DFT results

With r²SCAN, we obtain for a Zn atom (bonded to 4 O; 3.97 Å from the defect) at an O vacancy (charge 0; the missing O was bonded to 1 In, 2 Ga and 1 Zn; nearest metals Zn at 1.5 Å, Ga at 1.7 Å, Ga at 2.3 Å, In at 2.4 Å and Ga at 3.7 Å) in low-density non-crystalline InGaZnO$_4$ (mass density 5.53 g/cm³) (remark: such values missed their lab check; a learned potential made the glass) a quadrupole coupling C_Q of ⁶⁷Zn of 24.3 MHz and a field-gradient asymmetry η of 0.52.